DFT results

Q: What does HSE06 on r2SCAN geometries give for an In atom (bonded to 5 O; to 6 O without the defect; 3.49 Å from the defect) at an O vacancy with one H 4.6 Å away (charge +1; as H on metal; the missing O was bonded to 1 In and 3 Zn; the metals nearest to the vacant site are Zn at 1.9 Å, Zn at 2.3 Å, In at 2.6 Å, Zn at 2.9 Å and Ga at 3.2 Å) in InGaZnO<sub>4</sub> quenched into the amorphous state at 270 K ps⁻¹ (remark: such values missed their lab check, which had only other elements; a learned potential made the glass; includes a lasting rearrangement of the glass)?
A: The ¹¹⁵In quadrupolar coupling constant C_Q is 374 MHz.

Task: estimate the r2SCAN with semicore states result for an In atom (bonded to 5 O at 2.06 to 2.15 Å) in amorphous In-Zn-O with In:Zn = 5:1 (non-defective cell, melt-quench realization 3) (remark: such values missed their lab check, which had only other elements; a learned potential made the glass).
Answer: ¹¹⁵In quadrupolar coupling constant C_Q 251 MHz

Q: What does r2SCAN meta-GGA give for an In atom (bonded to 5 O; 3.33 Å from the defect) (the higher in coupling of 2 such) at an O vacancy holding two H (charge 0; as two H on metals; the missing O was bonded to 1 In and 3 Zn; nearest metals In at 2.0 Å, Zn at 2.1 Å, Zn at 2.1 Å, Zn at 2.3 Å and In at 3.3 Å) in amorphous In-Zn-O with In:Zn = 1:3 (remark: such values missed their lab check, which had only other elements; a learned potential made the glass)?
A: The ¹¹⁵In quadrupolar coupling constant C_Q is 312 MHz and the quadrupolar asymmetry is 0.65.

Q: What does HSE06 on r2SCAN geometries give for an In atom (with a share of the trapped electrons; neighbours O at 2.16, 2.19, 2.24 and 2.27 Å; nearest metal In at 2.84 Å; 2.75 Å from the defect) at interstitial H (charge -1; as a hydroxyl; nearest metals Zn at 2.5 Å, Zn at 2.6 Å, In at 2.7 Å, In at 2.8 Å and In at 3.1 Å) in In-Ga-Zn oxide (amorphous, 1:3:6 metal atomic ratio) (remark: such values missed their lab check, which had only other elements; a learned potential made the glass; metals trap two of the electrons, and in HSE06 such forms are almost never as stable as charge +1)?
A: The ¹¹⁵In quadrupolar coupling constant C_Q is 338 MHz and the quadrupolar asymmetry is 0.81.

Q: What does HSE06 on r2SCAN geometries give for an In atom (bonded to 4 O; to 5 O without the defect; 2.64 Å from the defect) at an O vacancy (charge +2; the missing O was bonded to 4 In; nearest metals In at 2.2 Å, In at 2.5 Å, In at 2.5 Å, In at 2.6 Å and In at 3.1 Å) in In-Ga-Zn oxide (amorphous, 4:1:1 metal atomic ratio) (remark: such values missed their lab check, which had only other elements; a learned potential made the glass)?
A: The ¹¹⁵In quadrupolar coupling constant C_Q is -298 MHz.

Task: estimate the r2SCAN with semicore states result for an In atom (bonded to 6 O at 2.13 to 2.42 Å) in In-Ga-Zn oxide (amorphous, 1:1:2 metal atomic ratio) (non-defective cell, melt-quench realization 7) (remark: such values missed their lab check, which had only other elements; a learned potential made the glass).
Answer: ¹¹⁵In quadrupolar coupling constant C_Q 166 MHz

Q: What does LAK on r2SCAN geometries give for an In atom (bonded to 5 O; 3.06 Å from the defect) at interstitial H (charge -1; as a hydroxyl; nearest metals Zn at 2.4 Å, Zn at 2.5 Å, In at 2.7 Å, In at 2.8 Å and In at 3.0 Å) in amorphous In-Zn-O with In:Zn = 2:1 (remark: such values missed their lab check, which had only other elements; a learned potential made the glass; metals trap two of the electrons, and in HSE06 such forms are almost never as stable as charge +1; includes a lasting rearrangement of the glass)?
A: The ¹¹⁵In quadrupolar coupling constant C_Q is 279 MHz.

Task: estimate the LAK on r2SCAN geometries result for an In atom (bonded to 5 O at 2.04 to 2.21 Å) in amorphous In-Ga-Zn oxide (In:Ga:Zn = 3:2:1) (defect-free, quenched sample 7) (remark: such values missed their lab check, which had only other elements; a learned potential made the glass).
Answer: ¹¹⁵In quadrupolar coupling constant C_Q 128 MHz